Simulation summary

r2SCAN on HSE06 geometries run on HfZrO4 (Pc), W on Hf's site, polar orthorhombic phase, Hf and Zr in alternate (001) planes, charge -1, spin 3/2, about C1 symmetry, nucleus: W with 6 O at 2.06 to 2.21 Å, part of the defect and with the most spin (remark: transition-metal guests' couplings missed their lab check; the orbital term is left out, and may be large; the isotropic part lacks core polarization; in a test radical the isotropic part was over 25% off the all-electron value) finished: dipolar hyperfine constant T(¹⁸³W) (A∥ = A_iso + 2T) = -2.13 MHz